At the r2SCAN+rVV10 level, the isolated Hf adatom on Ag(111) at an A step (square microfacet) (remark: this method missed its lab check on metal adatoms; the adatom is metastable, as it's lower once it enters or rearranges the surface) shows an adsorption energy at the step's foot, from the free atom (negative if bound) of -4.274 eV.